gaseous B(SiH3)3, name: tris(silyl)borane by ωB97X-D3(BJ) → B–Si distance (center to ligand) 1.996 angstrom, smallest Si–B–Si valence angle 119 degrees, largest angle subtended at B by two Si atoms 122 degrees
gaseous B(SiH3)⁻, doublet, anion of: (silyl)boron by ωB97X-D3(BJ) → r(B-Si) 2.060 angstrom
gaseous B(SiH3)3⁻, doublet, anion of: tris(silyl)borane by ωB97X-D3(BJ) → B–Si distance (center to ligand) 1.957 angstrom, Si-B-Si bond angle 120 degrees